First-principles data

## aqueous reaction of HF with the In-silicate model cluster [In(OH)₃-OSi(OH)₃]⁻ to break the In-O bond, with 3 extra explicit water molecules and 1 M etchant, route where the new group first attaches to the metal
ωB97M-V/SMD//B3LYP-D4 results
remark: this method missed its lab check; the metal has fewer neighbors than in many solids, so may react far more easily than its film; the metal may hold too few waters; ωB97M-V's barriers on metals are below measured ones; forms with a further bridge, which can be much lower, were left out
gas-phase electronic energy term in the Gibbs free energy barrier ΔG‡ at 25 °C: 69.4 kJ mol⁻¹
continuum solvation contribution to the Gibbs energy of activation at 25 °C: -19.7 kJ mol⁻¹
zero-point correction to the Gibbs free energy barrier at 25 °C: -22.1 kJ mol⁻¹
thermal enthalpy term in the activation free energy at 25 °C: -2.8 kJ mol⁻¹
−TΔS contribution to ΔG‡ at 25 °C: 5.9 kJ mol⁻¹

## CuAu-I ordered In₀.₅Ga₀.₅As in #115, Nb_Ga center, ordered alloy, lowest-energy configuration for each charge state
HSE06 results
remark: not checked against measurements
relaxation volume in charge state 0: 7.6 Å^3
slope of the defect formation energy versus biaxial strain in the (001) plane (tensile positive) for charge state 0: -46 meV/%
slope of the formation energy with tensile strain under uniaxial stress along [100] of the tetragonal cell, charge 0: -23 meV/%

## Si(111):Cl (1 Cl per top Si), etch step (*Si)3SiCl + NH3(g) → (*Si)3Si(NH2) + HCl(g) (NH3 replacing Cl), in-plane cell area of 1.15 nm²
HSE06-D3(BJ)//r2SCAN+rVV10 results
remark: its k-points omit Γ, so the gap may be too wide
calculated initial thin-slab band gap including surface states: 1.76 eV
HOMO level of the slab before the etch step (E_vac = 0): -6.33 eV
energy of the lowest unoccupied state of the initial slab, referenced to vacuum: -4.57 eV
calculated post-step slab gap (thin slab, incl. surface states, free of gaseous products): 1.74 eV
highest occupied eigenvalue of the reacted slab, referenced to the vacuum level, with no gas-phase products present: -6.08 eV
position of the slab's lowest empty electronic level after the step and loss of any gaseous product (vacuum level set to zero): -4.34 eV

## the reaction Ni(Me-amd)2* → Ni(Me-amd)* + Me-amd* on Al/Ni-terminated NiAl(110) precovered with 7.3 CH3 per nm², 1.64 nm² cell, Me-amd: N,N'-dimethylacetamidinate
optB88-vdW//rev-vdW-DF2 results
remark: the same calculation in rev-vdW-DF2 missed its lab check on clean surfaces' barriers; any barrier to entering the layer is left out
energy of the activated complex relative to the reactant in the gas phase: -0.91 eV

## HfC in #225, Nb in solid solution, chemical-potential range limited by precipitation of the pure elements or by vacancies forming spontaneously, without other compounds as competing phases
r2SCAN results
remark: this method missed its lab check
equilibrium E_a for Hf-vacancy-assisted diffusion from the ground-state site, Hf-rich: 14.25 eV
equilibrium activation energy Q for diffusion via Hf vacancies in the C-rich limit, measured from its lowest-energy site: 12.81 eV

## Zr-doped wurtzite ZnO with Zr on 4.17% of cation sites and charge-compensating vacancies on 4.17% of cation sites, fully relaxed Zn₄₄Zr₂O₄₈ supercell, one special quasi-random structure
r2SCAN+rVV10 results
remark: not checked against measurements
k_t²: 9.1 %

## clean diamond(100)-(2×1) surface with symmetric dimers, surface C atom (bonded to 3 C, and to O of the adsorbate; 0.1 Å above the adsorbate-free surface's top heavy atom) beside intact adsorbed acetic acid, adsorbed at a surface density of 0.99 × 10¹⁴ per cm²
HSE06 ΔSCF on r2SCAN+rVV10 geometries results
remark: a lower magnetic state wasn't used; at best metastable, as a reacted form is lower
binding energy E_b of the carbon 1s level with respect to the vacuum level of the surface without adsorbates (calibrated to one measured line): 291.66 eV
C 1s relative binding energy (substrate line set to zero): 0.66 eV

## amorphous In-Ga-Zn oxide (In:Ga:Zn = 1:3:6), Zn atom (bonded to 4 O; 3.97 Å from the defect) at interstitial H (charge -1; as a hydroxyl; nearest metals Ga at 2.5 Å, Zn at 2.7 Å, Ga at 2.8 Å, Zn at 2.9 Å and In at 2.9 Å)
LAK on r2SCAN geometries results
remark: such values missed their lab check; a learned potential made the glass; metals trap two of the electrons, and in HSE06 such forms are almost never as stable as charge +1; includes a lasting rearrangement of the glass; the sign means little, as η is near 1
⁶⁷Zn NQCC (C_Q): -10.1 MHz

## gaseous FeI2, name: iron diiodide
binary-encounter-Bethe (BEB) theory on G0W0 levels//ωB97X-D3(BJ) results
remark: not checked against measurements
total ionization cross section at an incident electron energy of 10 eV: 0.0257 Å²
total ionization cross section at an incident electron energy of 12 eV: 1.60 Å²
total ionization cross section at an incident electron energy of 15 eV: 4.39 Å²
total ionization cross section at an incident electron energy of 20 eV: 7.92 Å²
total ionization cross section at an incident electron energy of 30 eV: 12.0 Å²
total ionization cross section at an incident electron energy of 50 eV: 14.2 Å²

## bare (0001) surface of hexagonal La₂O₃, etch step *LaF + HF(g) → *LaF-F + H (on 1 O) (HF splitting its H-F bond; once the site has reacted with 1 HF), in-plane cell area of 1.20 nm²
r2SCAN+rVV10 results
HOMO level of the slab before the etch step (E_vac = 0): -5.61 eV
energy of the lowest unoccupied state of the initial slab, referenced to vacuum: -1.33 eV
outward dipole moment of the cell with the products adsorbed, relative to the unreacted surface: -0.33 e Å

## MgZn7Se8 in F-43m, Cu on Mg's site, an ordered alloy
HSE06 results
remark: this method missed its lab check on levels
E_ZPL (electron capture, initial charge 0): 1.63 eV
relaxation energy for electron capture in charge state 0: 0.21 eV
mean phonon energy E_ph for capture of an electron by the 0 charge state: 24 meV
lower bound on the Huang–Rhys factor S for electron capture in charge state 0: 8.7
classical activation energy for non-radiative electron capture by a centre of charge 0: 2.42 eV
peak emission energy E_em for electron capture at charge 0 (if radiative): 1.42 eV

## bare, unpassivated (101̄0) AlN, C atom (in C2H6N; bonded to 3 H and N; C-N 1.45 Å; one of 2 alike) of reacted Sn(NMe2)4 (split into C4H12N2Sn (on Al and N), C2H6N (on Al and N) and C2H6N (on Al)), adsorbed at a surface density of 0.59 × 10¹⁴ per cm²
HSE06 ΔSCF on r2SCAN+rVV10 geometries results
remark: its lab check passed, but had no case like this; other products may be lower
binding energy E_b of the carbon 1s level with respect to the vacuum level of the surface without adsorbates (calibrated to one measured line): 290.59 eV

## a-InGaZnO (In:Ga:Zn = 1:4:1), Ga atom (bonded to 4 O; 2.97 Å from the defect) at an O vacancy (charge +2; the missing O was bonded to 2 Ga and 1 Zn; nearest metals Zn at 2.0 Å, Ga at 2.4 Å, Ga at 3.0 Å, Zn at 3.5 Å and In at 3.6 Å)
r2SCAN results
remark: not checked against measurements; a learned potential made the glass; without the cell's charged background, about 0.2 eV higher per unit of positive charge; with the core hole its sign may differ
initial-state Ga 1s binding energy relative to the average for gallium in the defect-free film: 0.15 eV
ΔE_B(Ga 1s, initial state) with respect to the same site in the defect-free cell: 0.35 eV

## reactant complex of the gas-phase ligand exchange Sc(acac)3 + AlH3 → ScH(acac)2 + AlH2(acac), singlet; acac: acetylacetonate
ωB97X-D3(BJ) results
S − ΣS(free reactants) at 298 K, 1 bar: -155.2 J/(mol K)
net charge of the first reactant fragment from Hirshfeld population analysis: 0.31 e

## S diffusing along the Rh(111)/TiN(111) CSL interface (Ti termination), 16:13 heterointerface supercell, azimuthal angle 13.9°, misfit strain of -0.4% and -0.4% accommodated in TiN
PBEsol results
remark: the same calculation in r2SCAN missed its lab check; an idealized interface; may depend on the cell's width
migration barrier of the S_Rh–V_Rh complex in the [1̄01] direction: 2.08 eV
migration barrier of the S_Rh–V_Rh complex in the [12̄1] direction: 2.08 eV

## p(2×2) asymmetric-dimer reconstruction of clean Ge(100), Al atom (in AlCl2; bonded to 2 Cl, and to 2 Ge of the surface) of the adsorbed product of the step AlCl3 → AlCl2* + Cl*, adsorbed at a surface density of 0.78 × 10¹⁴ per cm²
HSE06 ΔSCF on r2SCAN+rVV10 geometries results
remark: its lab check passed, but had no case like this; its calibration, in a metal, may not carry over; the product may have lower forms
binding energy E_b of the aluminum 2p3/2 level with respect to the vacuum level of the surface without adsorbates (calibrated to one measured line): 78.28 eV

## Rh interstitial in a-SrTiO₃, +2 charge state, Fermi level at the middle of the gap, averaged over supercells using the most stable site in each
PBEsol on r2SCAN geometries results
remark: not checked against measurements; a learned potential made the glass
solution energy with respect to elemental bulk Rh: 1.89 eV
solution energy relative to a free rhodium atom: -4.79 eV

## Ga3AlP4 in P-43m, Zr on Ga's site, an ordered alloy
r2SCAN with HSE06 band edges results
remark: this method missed its lab check
maximum stable charge state: 1 e
minimum stable charge state: -1 e

## hafnon (HfSiO₄), Mn_Si center, atoms exchanged with reservoirs of the pure elements
r2SCAN with HSE06 band edges results
remark: not checked against measurements
formation energy (E_F = E_g/2): 4.45 eV
preferred defect charge q with the electron chemical potential at mid-gap: -1 e

## single H substituting for one O in amorphous Sn–Zn oxide of composition Sn:Zn = 2:1, site-averaged
HSE06 results
remark: a learned potential made the glass; not checked against measurements
vacancy-filling energy per H relative to H₂ gas, with charge 0 empty and +1 filled and the Fermi energy at the conduction-band minimum (negative if favorable): -0.69 eV
vacancy-filling energy per H relative to H₂ gas, with charge +2 empty and +1 filled and the Fermi energy at the conduction-band minimum (negative if favorable): -0.38 eV

## amorphous In-Ga oxide (In:Ga = 1:5), O atom (bonded to 3 Ga; 3.73 Å from the defect) at an O vacancy (charge +2; the missing O was bonded to 4 Ga; nearest metals Ga at 2.2 Å, Ga at 2.3 Å, Ga at 3.1 Å, Ga at 3.1 Å and Ga at 3.1 Å)
r2SCAN results
remark: not checked against measurements; a learned potential made the glass; includes a lasting rearrangement of the glass; without the cell's charged background, about 0.2 eV higher per unit of positive charge; with the core hole its sign may differ
initial-state O 1s binding energy relative to the average for oxygen in the defect-free film: -0.38 eV
ΔE_B(O 1s, initial state) with respect to the same site in the defect-free cell: -0.16 eV

## BN in F-43m, vanadium (V, which isn't a vacancy) on B's site, charge +1, spin 1/2, about D2d symmetry, nucleus: B with 4 N at 1.56 to 1.57 Å, 3.62 Å from the atom with the most spin, mean of 2 alike
HSE06 results
remark: in a test radical the isotropic part was over 25% off the all-electron value
isotropic hyperfine parameter a for ¹¹B: 0.03 MHz
A_dip(¹¹B) (A∥ = A_iso + 2A_dip): 0.54 MHz

## orthorhombic Hf₀.₅Zr₀.₅O₂ sandwiched between W(001) electrodes, O atom (bonded to 1 Hf at 2.06 Å, 2 Zr at 2.20 to 2.21 Å and 1 La at 2.59 Å; bonded to the added La; 3.7 Å into the orthorhombic Hf0.5Zr0.5O2 from the electrode's outer plane that the polarization points towards) at La on Hf's site (2.4 Å into the orthorhombic Hf0.5Zr0.5O2 from the electrode's outer plane that the polarization points towards) in a stack
LAK ΔSCF on r2SCAN geometries results
remark: atoms' shifts narrowly missed their lab check; one small model of the interface; the oxide's binding energies are probably too high
O 1s core-electron binding energy (CEBE) from the Fermi level, with one-line calibration to experiment: 530.93 eV

## a bilayer of GaSe-type GaInS2 (S-In-Ga-S from the bottom) on ZrS2 in AbC BccB stacking, sites lettered from the bottom, anions in capitals, strained to a common lattice
HSE06 on r2SCAN+rVV10 geometries results
remark: not checked against measurements
valence band maximum with respect to the top-side vacuum level, at 0.24 of the Γ→K distance: -6.578 eV
fraction of the VBM state localized on layer 1 from the bottom: 24 %
fraction of the VBM state localized on layer 2 from the bottom: 76 %
E_CBM(M) − E_vac (top side): -4.649 eV
fraction of the CBM probability density in layer 1 from the bottom: 99 %
fraction of the CBM probability density in layer 2 from the bottom: 1 %

## a-InGaZnO (In:Ga:Zn = 4:1:1), O atom (of those within 4 Å) whose 1s level changes most at an O vacancy holding one H (charge -1; with two electrons trapped on metals)
HSE06 ΔSCF on r2SCAN geometries results
remark: not checked against measurements; a learned potential made the glass; without the cell's charged background, about 0.2 eV higher per unit of positive charge; most sites may ionize in a larger cell; some sites aren't minima in HSE06; some sites include a lasting rearrangement of the glass; most sites are probably less stable than at charge +1
ΔE_B(O 1s) relative to the O average in the defect-free film (mean of the 3 sites coordinated to 4 In): -0.37 eV

## a-InGaZnO (In:Ga:Zn = 5:1:6), Zn atom (bonded to 5 O; 2.75 Å from the defect) at an O vacancy with one H 2.4 Å away (charge -1; as H on metal; the missing O was bonded to 1 In and 2 Zn; the metals nearest to the vacant site are Zn at 1.5 Å, Zn at 1.6 Å, In at 2.4 Å, Zn at 2.8 Å and Zn at 2.9 Å)
LAK on r2SCAN geometries results
remark: such values missed their lab check; a learned potential made the glass; it may ionize in a larger cell; metals trap two of the electrons, and in HSE06 such forms are almost never as stable as charge +1
⁶⁷Zn NQCC (C_Q): 21.7 MHz

## amorphous form of InGaZnO₄, interstitial H (charge 0; as H on metal; nearest metals Zn at 1.7 Å, Zn at 1.8 Å, In at 2.4 Å, Zn at 2.5 Å and In at 3.2 Å)
HSE06 results
remark: not checked against measurements; a learned potential made the glass
energy of this form relative to the mean of the charge states either side, positive when it is never stable, counting only the hydride at -1: 2.23 eV

## hydroxylated α-cristobalite SiO₂(101) with 4.9 single silanols per nm², etch step (*O)2SiF2 + HCl(g) + H2O(g) → (*O)SiClF2 + *OH + H2O(g) (HCl breaking the Si-O back bond, with H2O as the proton's relay; once the site has reacted with 1 HF), cell area 1.63 nm²
RPBE//r2SCAN+rVV10 results
remark: r2SCAN+rVV10 missed its lab check on barriers; a higher saddle may lie on the way; the saddle covers only a later part of the step; the saddle covers only part of the step
E_a from the adsorbed state: 1.24 eV

## additional C atom in a-Ru₃₇Ta₃₇N₂₆, in one cell, at the highest saddle of the easiest endless path, with nearby atoms Ru 1.85, Ru 1.87, Ta 2.30, Ta 2.50, Ta 2.51 Å away
r2SCAN results
remark: a learned potential made the glass
Bader atomic charge q(C): -1.05 e
C partial volume (approx.): 8.0 Å^3
largest displacement of any host atom (here Ru): 0.35 Å

## gallium zinc oxide (amorphous, 1 Ga per 5 Zn), Zn atom (bonded to 4 O; 3.44 Å from the defect) at interstitial H (charge -1; as H on metal; nearest metals Zn at 1.7 Å, Zn at 1.8 Å, Zn at 2.8 Å, Zn at 3.3 Å and Zn at 3.4 Å)
HSE06 on r2SCAN geometries results
remark: such values missed their lab check; a learned potential made the glass; usually not the lowest form at this charge
⁶⁷Zn NQCC (C_Q): 29.9 MHz

## Pt(CO) on the Si-terminated PtSi(011) surface (axes b < a < c) with a precoverage of 15.8 Si per nm², A = 1.58 nm²
rev-vdW-DF2 results
remark: the surface itself rearranges; the search may have missed a lower arrangement of the layer
shortest Pt–Si bond length between adsorbate and surface: 2.39 Å
intra-adsorbate Pt–C bond length: 1.92 Å
intra-adsorbate C–O bond length: 1.15 Å

## layered hexagonal (held flat) AlN with Mg on 16.7% of the cation sites and Hf on 16.7% of the cation sites, clamped to the wurtzite phase's (0001) plane at -1% biaxial strain, one quasi-random Al32Mg8Hf8N48 cell
r2SCAN results
remark: not checked against measurements
ΔE vs. wurtzite film: 331.5 meV per formula unit